[r2SCAN] CsRbMgFeH6 (P3m1) (remark: doubtful): mean electron mass = 1.08 electron masses
[BEEF-vdW] KInP (P-1): mean electron mass = 0.23 electron masses
[PBEsol] BeZn3Te2S2 (Cmm2): mean electron mass = 0.20 electron masses
[PBEsol] rubidium cadmium bismuth chloride RbCdBiCl6 (P312): mean electron mass = 1.06 electron masses
[PBEsol+D3] BSi2P (I-42d) (remark: doubtful: the gap is so narrow that the bands may be inverted): mean electron mass = 0.29 electron masses
[optB88-vdW] barium strontium palladium telluride Ba3SrPd4Te4 (C2): mean electron mass = 0.20 electron masses
[TM] InGa2AlO6 (R-3): mean electron mass = 0.27 electron masses
[LDA] AlOCl (Pca21), sheet, 2 layers: mean electron mass = 0.48 electron masses
[LDA] Sn2Pt2SSe7 (Cm), 2D sheet, 1-layer: mean electron mass = 0.47 electron masses
[PBEsol] BiSbSe3, 2D sheet: mean electron mass = 0.11 electron masses
[r2SCAN] LiTlZnSe2 (C2/m): mean electron mass = 0.29 electron masses
[r2SCAN] BaSrNiH4 (Cmcm): mean electron mass = 0.53 electron masses
[r2SCAN+rVV10] Cs2CuMnI2Cl4 (Fmmm): mean electron mass = 0.37 electron masses
[r2SCAN+rVV10] potassium calcium tin sulfide K2CaSn2S4 (C2/m): mean electron mass = 0.44 electron masses
[r2SCAN] Ca9Te2SeC9 (P-62m) (remark: doubtful): mean electron mass = 1.19 electron masses
[PBEsol] Ga2Al2B2As5P (C2) (remark: doubtful: it relaxed to a cell whose proportions differ from the given one's by over 8%): mean electron mass = 0.32 electron masses
[r2SCAN] LiBa4B3N6 (Im-3m): mean electron mass = 0.55 electron masses
[optB86b-vdW] cadmium tin chloride CdSnCl6 (R-3): mean electron mass = 0.47 electron masses
[HSEsol] Pd2GeO6 (C2/m), 2D sheet, 2L: mean electron mass = 1.05 electron masses
[LDA] Bi2Sb4O8BrCl (I4/mmm): mean electron mass = 0.28 electron masses
[vdW-DF2] AlSiO3 (P-31m): mean electron mass = 1.13 electron masses
[PBEsol] RbAuSeS2 (C2/c): mean electron mass = 0.48 electron masses
[r2SCAN+rVV10] Pb2CdO2I2 (C2/m), 2D sheet, 2L: mean electron mass = 0.35 electron masses
[PBEsol] MgZn2HgSe2Te2 (Pm): mean electron mass = 0.06 electron masses
[HSE06+D3] ScSeCl (Pmmn), sheet, 3 layers: mean electron mass = 2.17 electron masses
[optB88-vdW] Cd3ZnTe3Se (Cm): mean electron mass = 0.06 electron masses
[r2SCAN] scandium bismuth aluminum oxide ScBi2AlO6 (P2_1/c) (remark: doubtful): mean electron mass = 0.59 electron masses
[PBEsol+D3(BJ)] CuInSe2 (I-42m): mean electron mass = 0.26 electron masses [expt.: CuInSe2 (chalcopyrite, I-42d): electron mass = 0.09 m_e (300 K, Faraday effect)]
[r2SCAN+D3(BJ)-ATM] Zn2AlNO2 (Cmc2_1): mean electron mass = 0.27 electron masses
[r2SCAN+D3(BJ)-ATM+SOC] strontium copper tantalum sulfide SrCuTaS4 (P2_1/m): mean electron mass = 1.42 electron masses
[GAM] Ca6SO2Cl6 (P-31m): mean electron mass = 0.94 electron masses
[rev-vdW-DF2] ZrS2IBr (P-1): mean electron mass = 2.03 electron masses